{"compound": "m-HfO2 (010) slab in vacuum (P21/c, 2 cation layers)", "system": "pristine surface", "method": "r2SCAN+rVV10", "remark": "not checked against measurements; it may have no barrier to the lower form; only metastable", "surface energy (mean of both faces) [J/m2]": 2.58, "energy relative to the bulk monoclinic (P21/c) phase [meV per cation]": 2120.8, "energy above the lowest structure found for this film [meV per cation]": 1130, "magnitude of the difference between its faces' vacuum levels [eV]": 0.01}
{"compound": "Pca2_1 ZrO2 (110) slab in vacuum (8 cation layers)", "system": "c as the polar axis, uptake of 2 H2O per surface in a 37 Å² cell", "method": "LDA on r2SCAN+rVV10 geometries", "remark": "the same calculation in r2SCAN+rVV10 missed its lab check", "surface energy (mean of both faces, relative to the crystal and free H2O at 0 K) [J/m2]": -0.02, "energy change from the bare film (per H2O taken up, negative if favorable) [eV]": -2.017}
{"compound": "freestanding Hf0.5Zr0.5O2 membrane with (010) faces and 6 cation layers, derived from the antipolar orthorhombic Pbca polymorph", "system": "uncapped, strained -3% along both in-plane axes, Hf and Zr each occupying every other cation plane, face indexed on a 10.0 × 5.2 × 5.1 Å lattice", "method": "LDA on r2SCAN+rVV10 geometries", "remark": "not checked against measurements", "surface energy (mean of both faces, relative to the equally strained crystal) [J/m2]": 2.12, "energy relative to the bulk monoclinic (P21/c) phase without strain [meV per cation]": 584.1, "energy of the equally strained crystal that it was cut from relative to the bulk monoclinic (P21/c) phase without strain [meV per cation]": 57.8, "magnitude of the difference between its faces' vacuum levels [eV]": 0.04}